DFT results

Task: estimate the rev-vdW-DF2 result for the elementary step AlBr₂I* + * → AlBrI* + Br* on Al₃Ti(110) with Al termination (remark: this method missed its lab check).
Answer: E_a from the adsorbed reactant 0.09 eV and E_TS relative to the gas-phase reactant -2.20 eV

Task: estimate the rev-vdW-DF2 result for the formation of SiH₃SiH₂SiH₂* and H* from Si₃H₈* on the Ni/Si-terminated NiSi(111) slab at an initial coverage of 2.6 Si* per nm² (supercell area of 1.16 nm²) (remark: this method missed its lab check on clean surfaces' barriers).
Answer: E_a from the adsorbed reactant 0.43 eV, reverse reaction barrier with respect to separately adsorbed products 1.22 eV and E_TS relative to the gas-phase reactant -0.09 eV

Task: estimate the rev-vdW-DF2 result for *CH₃C(C)CHC(CH₂)CH₃ → *CH₃C(C)CHC(CH)CH₃ + *H over Ru(0001) (remark: this method missed its lab check).
Answer: E_a from the adsorbed reactant 0.31 eV

Task: estimate the RPBE//rev-vdW-DF2 result for SiBr₂(ads) → SiBr(ads) + Br(ads) on Si-terminated tetragonal MoSi₂(112).
Answer: E_a from the adsorbed reactant 0.17 eV and E_TS relative to the gas-phase reactant -1.24 eV

Q: What does r²SCAN+rVV10//rev-vdW-DF2 give for the reaction AlCl* → Al* + Cl* on Al/Sc-terminated Al3Sc(111) (remark: the same calculation in rev-vdW-DF2 missed its lab check)?
A: The E_a from the adsorbed reactant is 0.43 eV and the E_TS relative to the gas-phase reactant is -2.09 eV.

Q: What does r²SCAN+rVV10//rev-vdW-DF2 give for the reaction CH3NC(CH2)NCH3* → CH3NC(CH2)NCH2* + H* on Si-terminated NiSi2(111) (remark: the same calculation in rev-vdW-DF2 missed its lab check; the barrier may be too low, as DFT didn't follow the whole path)?
A: The E_a from the adsorbed reactant is 1.20 eV.

Q: What does r²SCAN+rVV10//rev-vdW-DF2 give for the elementary step Mo((CH₃)₃CN)(NH)* → Mo(NH)* + (CH₃)₃CN* over β-Mo₂N(001) with mixed Mo/N termination (remark: the same calculation in rev-vdW-DF2 missed its lab check; the program warned about an electronic state; only an estimate, as no saddle converged)?
A: The E_a from the adsorbed reactant is 1.58 eV.

Q: What does r²SCAN+rVV10//rev-vdW-DF2 give for CH₂NH₂* → CH₂NH* + H* on Al/Ir-terminated IrAl(110) (remark: the same calculation in rev-vdW-DF2 missed its lab check)?
A: The E_a from the adsorbed reactant is 1.02 eV.

Q: What does rev-vdW-DF2 give for the reaction CH3CHCH* → CH2CHCH* + H* on Si-terminated IrSi(011) (axes b < a < c) (remark: this method missed its lab check)?
A: The E_a from the adsorbed reactant is 0.98 eV.

Q: What does r²SCAN+rVV10//rev-vdW-DF2 give for the surface reaction SiCl₄* → SiCl₃* + Cl* on the Si-terminated MnP-type RhSi(011) surface (axes b < a < c) (remark: the same calculation in rev-vdW-DF2 missed its lab check)?
A: The E_a from the adsorbed reactant is 1.02 eV and the E_TS relative to the gas-phase reactant is 0.51 eV.

Q: What does RPBE//rev-vdW-DF2 give for C₂H₆* ⟶ C₂H₅* + H* at the Ni-terminated (100) facet of δ-phase Ni₂Si (lattice constants b < a < c)?
A: The E_a from the adsorbed reactant is 0.94 eV and the E_TS relative to the gas-phase reactant is 1.02 eV.

Task: estimate the rev-vdW-DF2 result for the reaction COOH* → CO2* + H* on Co/Si-terminated CoSi(100) (remark: this method missed its lab check).
Answer: E_a from the adsorbed reactant 1.19 eV

Q: What does r²SCAN+rVV10//rev-vdW-DF2 give for the reaction Rh(acac)(CO)2* → Rh(acac)(CO)* + CO* on Rh(111) precovered with 1.3 acac per nm² (1.57 nm² cell, acac: acetylacetonate) (remark: the same calculation in rev-vdW-DF2 missed its lab check on clean surfaces' barriers; the slab's lower magnetic state isn't used)?
A: The E_a from the adsorbed reactant is 0.54 eV, the E_TS relative to the gas-phase reactant is -3.34 eV and the ΔΔE_TS (covered − clean, each vs. gas phase) is 0.37 eV.

Task: estimate the optB88-vdW//rev-vdW-DF2 result for the reaction Pt(acac)* → Pt(CH3C(O)CHC(CH2)O)* + H* on Si-terminated PtSi(011) (axes b < a < c) (acac: acetylacetonate) (remark: the same calculation in rev-vdW-DF2 missed its lab check; the barrier may be too low, as DFT didn't follow the whole path).
Answer: E_a from the adsorbed reactant 1.13 eV

Q: What does RPBE//rev-vdW-DF2 give for cyclo[CCH(O)CH₂CH₂CHCHCH₂CH₂]* → cyclo[CCH(O)CH₂CH₂CCHCH₂CH₂]* + H* on Ir(111)?
A: The E_a from the adsorbed reactant is 0.06 eV.

Task: estimate the optB88-vdW//rev-vdW-DF2 result for the elementary step SiBr₃Cl* + * → SiBr₃* + Cl* on Mo₃Si(110) with Si termination (remark: the same calculation in rev-vdW-DF2 missed its lab check; DFT didn't follow the whole path).
Answer: E_a from the adsorbed reactant 0.21 eV and E_TS relative to the gas-phase reactant -0.50 eV

Q: What does optB88-vdW//rev-vdW-DF2 give for *NHN → *NH + *N over Mo(321) (remark: the same calculation in rev-vdW-DF2 missed its lab check)?
A: The E_a from the adsorbed reactant is 0.11 eV.

Task: estimate the rev-vdW-DF2 result for the elementary step SiHF₃* + * → SiHF₂* + F* on CoSi₂(111) with Si termination (remark: this method missed its lab check).
Answer: E_a from the adsorbed reactant 0.94 eV and E_TS relative to the gas-phase reactant 0.74 eV

Task: estimate the RPBE//rev-vdW-DF2 result for the reaction CH3CCH2N(CH3)CH3* → CH3CCHN(CH3)CH3* + H* on Al/Ni-terminated NiAl(110).
Answer: E_a from the adsorbed reactant 0.69 eV

Task: estimate the RPBE//rev-vdW-DF2 result for the reaction C2H6* → C2H5* + H* on Al/Co-terminated CoAl(110) (remark: the reactant is unbound in this method, so this means little).
Answer: E_a from the adsorbed reactant 0.89 eV

Q: What does rev-vdW-DF2 give for the reaction Al(hfac)I2* → Al(hfac)I* + I* on Al-terminated θ-CuAl2(001) (hfac: hexafluoroacetylacetonate) (remark: this method missed its lab check; an adsorbate has partly split; an earlier saddle may be higher; the top lies below the separated reactants or products)?
A: The E_a from the adsorbed reactant is -0.04 eV.

Task: estimate the RPBE//rev-vdW-DF2 result for *CH₂NCH → *CH₂NC + *H over Cu(111).
Answer: E_a from the adsorbed reactant 0.75 eV

Task: estimate the rev-vdW-DF2 result for the reaction Al(N(CH3)2)(Me-amd)* → Al(N(CH3)2)* + Me-amd* on Al-terminated RuAl(100) (Me-amd: N,N'-dimethylacetamidinate) (remark: this method missed its lab check).
Answer: E_a from the adsorbed reactant 0.36 eV

Task: estimate the RPBE//rev-vdW-DF2 result for C2(ads) → 2 C(ads) on HfN(100) (Hf/N termination) (remark: the program warned about an electronic state).
Answer: E_a from the adsorbed reactant 3.17 eV

Q: What does rev-vdW-DF2 give for the reaction Al(acac)(CH3)* → Al(acac)* + CH3* on Co(0001) (acac: acetylacetonate) (remark: this method missed its lab check)?
A: The E_a from the adsorbed reactant is 0.97 eV.

Q: What does rev-vdW-DF2 give for CNH_ads → NH_ads + C_ads on TiSi₂(021) (C49 phase, Si surface termination, Miller indices for a < c < b) (remark: this method missed its lab check)?
A: The E_a from the adsorbed reactant is 0.72 eV.

Task: estimate the optB88-vdW//rev-vdW-DF2 result for CHOH* → HCO* + H* on Al/Rh-terminated RhAl(110) (remark: the same calculation in rev-vdW-DF2 missed its lab check).
Answer: E_a from the adsorbed reactant 0.38 eV

Q: What does rev-vdW-DF2 give for the reaction Ta((CH3)3CN)(CH3NCH2)(N(CH3)2)2* → Ta((CH3)3CN)(N(CH3)2)2* + CH3NCH2* on Al-terminated Al3Ta(110) (remark: this method missed its lab check; the saddle has no imaginary mode on a rigid slab)?
A: The E_a from the adsorbed reactant is 1.16 eV.

Task: estimate the rev-vdW-DF2 result for the reaction CH3N(CH)N* → CH3NN* + CH* on Pt(111) (remark: this method missed its lab check).
Answer: E_a from the adsorbed reactant 0.77 eV